| compound | case | functional | remark | result |
|---|---|---|---|---|
| amorphous SiO2 with 4.1 OH per nm² | reaction O-[C4H12NSi]* + MoF6 → O-MoF5* + [C4H12NSi]F at a full inhibitor layer of bis(dimethylamino)dimethylsilane (bound by SiMe2(NMe2)2 + H* → SiC4H12N* + C2H7N; 2.1 per nm²), less one molecule per cell,, 1.45 nm² cell | HSE06-D3(BJ)//r2SCAN+rVV10 | not checked against measurements; its electronic state is in doubt; one patch of a glass that a learned potential made; the reference layer relaxed to a lower form; the slab has a lower form | ΔETS (vs. separated reactants) 1.76 eV; activation barrier relative to the adsorbed state 2.15 eV |
| bare Mo(110) surface | reaction [C2H5O]* + Mo(NtBu)2(NMe2)2 → NMe2* + [C2H5O]Mo(NtBu)2(NMe2) (Mo(NtBu)2(NMe2)2 = bis(tert-butylimido)bis(dimethylamido)molybdenum) at a full inhibitor layer of ethanol (bound by EtOH → C2H5O* + ½ H2; 5.9 per nm²), less one molecule per cell,, surface cell area 1.54 nm² | rev-vdW-DF2//r2SCAN+rVV10 | not checked against measurements; a lower path may exist; an unconfirmed saddle; the reference layer relaxed to a lower form | ΔETS (vs. separated reactants) 2.24 eV; activation barrier relative to the adsorbed state 2.89 eV |
| a-Al2O3 (7.2 OH/nm²) | reaction [C6H6N]* + Ru(tmm)(CO)3 → [C6H6N]Ru(tmm)(CO)2* + CO (Ru(tmm)(CO)3 = tricarbonyl(trimethylenemethane)ruthenium) at a full inhibitor layer of aniline (bound by aniline + OH* → C6H6N* + H2O; 4.5 per nm²), surface cell area 1.11 nm² | ωB97M-V//r2SCAN+rVV10 | not checked against measurements; from a constrained structure, not a true saddle; one patch of a glass that a learned potential made; the slab has a lower form | ΔETS (vs. separated reactants) 6.61 eV; activation barrier relative to the adsorbed state 7.14 eV |
| bare W(110) surface | reaction Mo(C6H6)2 → C12H11Mo* + H* (by C-H scission) at a full inhibitor layer of butanethiol (bound by BuSH → C4H9* + S* + ½ H2; 2.7 per nm²), surface cell area 1.48 nm² | optB88-vdW//r2SCAN+rVV10 | not checked against measurements; a structure isn't fully relaxed; from a constrained structure, not a true saddle; the inhibitors move aside, over an unknown barrier; the top may be a constrained point on the way into the layer; the true top may be higher | ΔETS (vs. separated reactants) 0.84 eV; inhibitor-induced shift in transition-state energy (inhibited minus uninhibited surface, each at its best site) 3.71 eV |
| a-Si3N4 with 4.3 NH2/nm² and 4.3 NH/nm² | reaction N-H* + HfCl4 → N-HfCl3* + HCl at a full inhibitor layer of benzoic acid (bound by PhCOOH + NH2* → C7H5O2* + NH3; 4.3 per nm²), surface cell area 1.16 nm² | optB88-vdW//r2SCAN+rVV10 | not checked against measurements; from a constrained structure, not a true saddle; its edge-sharing tetrahedra may be unusually reactive; one patch of a glass that a learned potential made; the slab has a lower form | ΔETS (vs. separated reactants) 2.80 eV; activation barrier relative to the adsorbed state 3.34 eV; inhibitor-induced shift in transition-state energy (inhibited minus uninhibited surface, each at its best site) 4.02 eV |
| Cu2O(100) slab with 5.6 bridge-bonded OH per nm² (native Cu oxide model) | reaction O-[C3H9Si]* + HfCl4 → O-HfCl3* + [C3H9Si]Cl at a full inhibitor layer of (dimethylamino)trimethylsilane (bound by SiMe3(NMe2) + H* → SiC3H9* + C2H7N; 2.8 per nm²), less one molecule per cell,, surface cell area 1.43 nm² | HSE06-D3(BJ)//r2SCAN+rVV10 | not checked against measurements | ΔETS (vs. separated reactants) 0.58 eV; activation barrier relative to the adsorbed state 2.29 eV; ΔE_rxn (separated reactants → adsorbed products) -0.44 eV; reaction energy to the fully separated products, referenced to the separated reactants -0.04 eV |
| bare Ru(0001) surface | reaction MoCl5 → MoCl4* + Cl* at a full inhibitor layer of trimethoxy(propyl)silane (bound by Si(nPr)(OMe)3 → SiC6H15O3* + ½ H2; 1.9 per nm²), surface cell area 1.57 nm² | optB88-vdW//r2SCAN+rVV10 | not checked against measurements; an unconfirmed saddle; the inhibitors move aside, over an unknown barrier | ΔETS (vs. separated reactants) -3.69 eV; inhibitor-induced shift in transition-state energy (inhibited minus uninhibited surface, each at its best site) 1.26 eV |
| a-HfO2 (6.7 OH/nm²) | reaction O-H* + Hf(MeCp)2Me(OMe) → O-Hf(MeCp)2(OMe)* + CH4 (Hf(MeCp)2Me(OMe) = methoxo(methyl)bis(methylcyclopentadienyl)hafnium) at a full inhibitor layer of aniline (bound by aniline + OH* → C6H6N* + H2O; 4.2 per nm²), surface cell area 1.19 nm² | ωB97M-V//r2SCAN+rVV10 | not checked against measurements; a surface atom is drawn up, over an unknown barrier; from a constrained structure, not a true saddle; one patch of a glass that a learned potential made | ΔETS (vs. separated reactants) 3.07 eV; activation barrier relative to the adsorbed state 4.01 eV; inhibitor-induced shift in transition-state energy (inhibited minus uninhibited surface, each at its best site) 3.56 eV |
| pristine TiN(100) | reaction TiCl4 → TiCl4* (between the inhibitors) at a full inhibitor layer of acetylacetone (enol) (bound by Hacac → C5H7O2* + ½ H2; 3.4 per nm²), less one molecule per cell,, surface cell area 1.78 nm² | optB88-vdW//r2SCAN+rVV10 | not checked against measurements; the top may be a constrained point on the way into the layer | ΔETS (vs. separated reactants) -0.84 eV |